Ti3AlC(001)/monoclinic HfO2(001)/Ti3AlC(001), Al atom (bonded to 1 O at 1.86 Å and 7 Ti at 2.79 to 3.07 Å; bonded to the added O; in the electrode's outer plane) at interstitial O (1.9 Å into the monoclinic HfO2(001) from the electrode's outer plane) in a stack by r2SCAN ΔSCF (remark: atoms' shifts narrowly missed their lab check; one small model of the interface; the stack's own moments are left out; the frozen core made Al's shifts 12% off in test molecules) -> Al 2p binding energy shift with respect to the same atom without the defect 0.66 eV
wurtzite AlN (space group P63mc), complex formed by O replacing N and Y replacing Al, charge -1, atom: Al with 1 O at 1.76 Å and 3 N at 1.86 to 1.91 Å, 1.8 Å from the defect by r2SCAN ΔSCF (remark: such values missed their lab check, which had only other elements) -> Al 2p BE shift vs. pristine crystal -0.28 eV, initial-state term of ΔEB(Al 2p) (defective minus perfect crystal) -0.20 eV, ΔEB(Al 2p) due to final-state effects (vs. the pristine host) -0.08 eV
alpha-Al2O3, complex formed by Ca replacing Al and an O vacancy, charge +1, atom: Al with 5 O at 1.74 to 1.96 Å, 2.1 Å from the defect by PBEsol ΔSCF on r2SCAN geometries (remark: such values missed their lab check, which had only other elements) -> Al 2p BE shift vs. pristine crystal 0.76 eV
zinc-blende AlAs (space group F-43m), vacancy of As next to interstitial H, charge 0, atom: Al with 1 H at 1.84 Å and 3 As at 2.43 to 2.53 Å, 1.8 Å from the defect by HSE06 ΔSCF on r2SCAN geometries (remark: such values missed their lab check, which had only other elements; one k-point can split like atoms by about 0.3 eV) -> Al 2p BE shift vs. pristine crystal 0.59 eV